{"compound": "SiSn", "space_group": "Pnnm", "method": "LAK", "remark": "doubtful: it includes the strain energy of another functional's geometry", "ΔHf [eV per atom]": 0.16}
{"compound": "CaLaZnIn", "space_group": "F-43m", "system": "cadmium-on-indium substitution, 1 in 8", "method": "r²SCAN+SOC", "remark": "doubtful: it includes the strain energy of another functional's geometry", "energy of substitution [eV]": 0.49}
{"compound": "Pd4In3Al", "space_group": "R3", "system": "Cd substituting for In, 1 in 12", "method": "r2SCAN", "remark": "doubtful", "energy of substitution [eV]": 0.55}
{"compound": "YZr2N3", "space_group": "I4/mmm", "system": "phosphorus-on-nitrogen substitution (next to 1 Y and 5 Zr), 1 in 15", "method": "PBEsol", "energy of substitution [eV]": 2.50}
{"compound": "MgTi4S8", "space_group": "R-3m", "method": "GFN1-xTB (tight binding)", "remark": "doubtful: it relaxed to a cell whose proportions differ from the given one's by over 8%", "near-Fermi-level density of states (DOS, window half-width ≈ 0.4 eV) [states/eV per atom]": 1.944}
{"compound": "TaW2Mo4", "space_group": "I4mm", "method": "PBEsol", "lowest ω_opt(Γ) (< 0 if imaginary) [cm^-1]": 79.18}
{"compound": "TiVC", "space_group": "I-4m2", "system": "neutral missing carbon atom (next to 4 Ti and 2 V), 30-atom cell", "method": "LDA", "remark": "doubtful: the average over energy may be far from the value at the Fermi level itself, and can even change the other way", "near-Fermi-level density of states (DOS, window half-width ≈ 0.4 eV) [states/eV per atom]": 0.769}
{"compound": "Mg2Pb5S4Se3", "space_group": "Cm", "system": "phosphorus-on-selenium substitution (site 2 of 3), 1 in 9", "method": "HSE06", "computed maximum bandgap in the neighbourhood of the Fermi energy [eV]": 0.621, "computed HOMO-LUMO gap [eV]": 0.000}
{"compound": "V3W6Cr2 (110) surface", "space_group": "C2/m", "system": "12.7 Å film", "method": "r2SCAN", "computed electronic band gap [eV]": 0.00}
{"compound": "Ir3Rh (100) surface", "space_group": "I4/mmm", "system": "7.6 Å film", "method": "BLYP", "work function φ [eV]": 4.93}
{"compound": "AgCdGaTe3", "space_group": "Cc", "method": "PET-OMat-S (machine-learned potential)", "ΔHf [eV per atom]": -0.33}
{"compound": "CaMnNiP2", "space_group": "I-4m2", "system": "neutral missing manganese atom, 25-atom cell, from the pure elements", "method": "PBEsol", "defect formation energy [eV]": 0.75}
{"compound": "BaAuZnGa2 (100) surface", "space_group": "I-4m2", "system": "4.6 Å film", "method": "r2SCAN", "near-Fermi-level density of states (DOS, window half-width ≈ 0.2 eV) [states/eV per atom]": 0.592}
{"compound": "In4GaAs4Sb", "space_group": "Cm", "system": "(010) surface, 4.3 Å film", "method": "HSE06", "CBM depth below vacuum [eV]": 3.36}
{"compound": "AlB2-type TaB2", "space_group": "P6/mmm", "system": "Ag substituting for Ta, 1 in 24", "method": "PBEsol", "near-Fermi-level density of states (DOS, window half-width ≈ 0.4 eV) [states/eV per atom]": 0.305}
{"compound": "orthorhombic AgInS2 (100) surface", "system": "3.5 Å film", "method": "r2SCAN", "CBM depth below vacuum [eV]": 3.56}